Simulation summary

Task: estimate the r²SCAN with hybrid band edges result for amorphous Al0.6Si0.4O0.38N0.88 on GaN (remark: a learned potential made the glass).
Answer: Ev(GaN) - Ev(Al₀.₆Si₀.₄O₀.₃₈N₀.₈₈) -0.0760 eV

Task: estimate the r²SCAN+rVV10 result for Fm3̄m Tl₂PtCl₆(111) on top of Fd3̄m Si(111).
Answer: minimum interfacial distance 2.10 Å

Q: What does r²SCAN+rVV10 with HSE06 band edges give for the P6₃/mmc InGaO₃(112̄0)/Cmcm Sr₂Ta₂O₇(010) interface?
A: The Ev(InGaO₃) - Ev(Sr₂Ta₂O₇) is 0.461 eV and the Ec(InGaO₃) - Ec(Sr₂Ta₂O₇) is -0.599 eV.

Task: estimate the r²SCAN+rVV10 result for Pm3̄m Ti₃AlN(100) on top of Fm3̄m Cu(100), lattice match 3.
Answer: work of separation W_sep 3.24 J/m^2, minimum interfacial distance 2.41 Å and contact potential difference Φ(Ti₃AlN) − Φ(Cu) -0.366 eV

Task: estimate the r²SCAN+rVV10 result for Pmn21 Cu2HgSiS4(010) on P-3m1 SnS2(0001).
Answer: work of separation W_sep 0.264 J/m^2, minimum interfacial distance 2.34 Å and interface dipole barrier -0.0288 eV

Q: What does r2SCAN give for CoSn on amorphous HfO2 (remark: a learned potential made the glass; this method failed a lab check: effective work function on HfO₂)?
A: The effective work function of the metal on the dielectric is 4.40 eV.

Q: What does r²SCAN+rVV10 with HSE06 band edges give for the Pnnm InS(100)/F4̄3m ZnS(110) interface?
A: The Ev(InS) - Ev(ZnS) is -0.708 eV and the Ec(InS) - Ec(ZnS) is -2.22 eV.

Q: What does r²SCAN+rVV10 give for Fm3̄m Rh₂P(111) on top of C2/c GdNbO₄(221̄)?
A: The minimum interfacial distance is 2.17 Å and the interface dipole barrier is 0.476 eV.